When monoclinic Sn2Bi2O7 (#12) (at a pressure of 12 GPa) is calculated with DFT-r2SCAN (remark: without LO-TO splitting), the highest optical phonon frequency at Γ is 722 cm-1.
When Zr3Si5 (P-62m) is calculated with DFT-PBEsol (remark: without LO-TO splitting), the highest optical phonon frequency at Γ is 428 cm-1.
When RhZn (Pm-3m) (on the lattice of RhAl) is calculated with PET-MAD-S 1.6 (machine-learned potential) (remark: without LO-TO splitting), the highest optical phonon frequency at Γ is 221 cm-1.
When monoclinic AlInTe3 (#11) (sheared by +3.6% between the [010] and [001] axes) is calculated with HSE06+D3 (remark: without LO-TO splitting), the highest optical phonon frequency at Γ is 401 cm-1.